Q: What does DD-r²SCAN give for a N substitutional next to an interstitial Ni atom in Si-I (net spin 0 μB at charge +1 and 1 μB at charge 0, in a metastable form at charge 0)?
A: The (+/0) charge transition level above the VBM is 0.37 eV and the (+/0) charge transition level below the CBM is 0.78 eV.

Task: estimate the HSE06 result for vanadium replacing Al in wurtzite AlN (P6_3mc) (net spin 1 μB at charge +1 and 2 μB at charge 0).
Answer: (+/0) charge transition level above the VBM 2.30 eV and (+/0) charge transition level below the CBM 3.29 eV

Task: estimate the DD-r²SCAN result for Mn replacing Ga next to an interstitial H atom in α-GaN (net spin 3 μB at charge +2 and 4 μB at charge +1) (remark: the pair isn't bound at some charges).
Answer: (2+/+) charge transition level above the VBM 0.36 eV and (2+/+) charge transition level below the CBM 3.33 eV

Q: What does DD-r²SCAN give for Ta on Al's site in α-Al2O3 (R-3c) (net spin 1 μB at charge -3 and 0 μB at charge -4, in a metastable form at charge -4) (remark: one charge is never the lowest (negative U))?
A: The (3−/4−) charge transition level above the VBM is 9.35 eV and the (3−/4−) charge transition level below the CBM is 0.80 eV.

Task: estimate the r2SCAN result for amorphous HfO2 with one added Ga atom (mean over cells' lowest sites) (remark: not checked against measurements; a learned potential made the glass).
Answer: (3+/+) charge transition level above the VBM 2.83 eV

Task: estimate the HSE06 result for C replacing O next to Sn replacing Hf in monoclinic HfO2 (on the O site with 3 Hf neighbours at a mean 2.08 Å, net spin 1 μB at charge +1 and 2 μB at charge 0) (remark: one charge is never the lowest (negative U); the spin is unsure).
Answer: (+/0) charge transition level above the VBM 3.13 eV and (+/0) charge transition level below the CBM 2.59 eV

Q: What does dielectric-dependent range-separated hybrid r²SCAN give for Y_Mo–V_Se complex in free-standing monolayer 2H-MoSe2 (remark: such values missed their lab check)?
A: The (−/2−) charge transition level above the VBM is 2.06 eV, the (−/2−) charge transition level below the CBM is 0.38 eV and the (-1/-2) charge transition level relative to the vacuum level is -3.93 eV.

Q: What does HSE06 give for N on O's site in HfZrO4 (Pc) (on the O site with 2 Hf + 2 Zr neighbours at a mean 2.19 Å, net spin 0 μB at charge +5 and 1 μB at charge +4, in a metastable form at charge +5) (remark: it has rearranged away from the named sites; one charge is never the lowest (negative U); an unsure charge correction; a lower structure may be missing; the host itself traps this carrier about as well)?
A: The (5+/4+) charge transition level above the VBM is 0.33 eV and the (5+/4+) charge transition level below the CBM is 5.29 eV.

Q: What does DD-r²SCAN give for B replacing Si next to C replacing Si in beta-Si3N4 (net spin 1 μB at charge -2 and 0 μB at charge -3) (remark: the pair isn't bound at some charges)?
A: The (2−/3−) charge transition level above the VBM is 5.35 eV and the (2−/3−) charge transition level below the CBM is 1.60 eV.

Q: What does r²SCAN+rVV10 give for Cr on Mo's site beside an adatom of H in free-standing monolayer 2H-MoTe2 (remark: the same atoms are lower as another defect; such values missed their lab check)?
A: The (+/0) charge transition level above the VBM is 0.12 eV, the (+/0) charge transition level below the CBM is 1.05 eV, the (+1/0) charge transition level relative to the vacuum level is -4.95 eV, the (0/−) charge transition level above the VBM is 0.92 eV, the (0/−) charge transition level below the CBM is 0.25 eV and the (0/-1) charge transition level relative to the vacuum level is -4.15 eV.

Task: estimate the HISS result for As replacing Ga in β-Ga2O3 (on the Ga site with 6 O neighbours at a mean 2.00 Å, net spin 1 μB at charge +1 and 0 μB at charge 0, in a metastable form at charge +1) (remark: one charge is never the lowest (negative U); this method missed its lab check).
Answer: (+/0) charge transition level above the VBM 3.18 eV and (+/0) charge transition level below the CBM 2.21 eV

Q: What does r2SCAN give for N replacing O in cubic Y2O3 (net spin 1 μB at charge 0 and 0 μB at charge -1) (remark: this method missed its lab check)?
A: The (0/−) charge transition level above the VBM is 1.71 eV and the (0/−) charge transition level below the CBM is 2.96 eV.

Q: What does r2SCAN give for N replacing O next to P replacing Si in ZrSiO4 (I4_1/amd) (in its lowest form at each charge) (remark: not checked against measurements)?
A: The (+/0) charge transition level above the VBM is 0.92 eV, the dε(+1/0)/dP, referenced to the VBM is -6 meV/GPa and the pressure coefficient of the depth of the (+1/0) charge transition level below the conduction band edge is 33 meV/GPa.

Q: What does r2SCAN give for C replacing O next to an interstitial K atom in α-quartz SiO2 (P3_221) (net spin 2 μB at charge +1 and 1 μB at charge 0, in a metastable form at charge 0) (remark: this method missed its lab check)?
A: The (+/0) charge transition level above the VBM is 3.25 eV and the (+/0) charge transition level below the CBM is 3.36 eV.

Q: What does HSE06 give for B on Si's site next to La on Hf's site in HfSiO4 (I41/amd) (in its lowest form at each charge) (remark: not checked against measurements)?
A: The (0/−) charge transition level above the VBM is 1.62 eV, the dε(0/-1)/dP, referenced to the VBM is -9 meV/GPa and the pressure coefficient of the depth of the (0/-1) charge transition level below the conduction band edge is 34 meV/GPa.

Q: What does r2SCAN give for Se on O's site in monoclinic ZrO2 (P21/c) (on the O site with 4 Zr neighbours at a mean 2.21 Å, net spin 0 μB at charge +4 and 1 μB at charge +3, in a metastable form at charge +3) (remark: it has rearranged away from the named sites; one charge is never the lowest (negative U); this method missed its lab check)?
A: The (4+/3+) charge transition level above the VBM is 1.90 eV and the (4+/3+) charge transition level below the CBM is 2.25 eV.